First-principles data

DFT-PBE predicts that rhombohedral ordered PbSe0.5Te0.5 (11-20) (R-3m) (6.7 Å thick layer) (remark: doubtful: it includes the strain energy of another functional's geometry) has a surface energy γ of 0.43 J/m^2.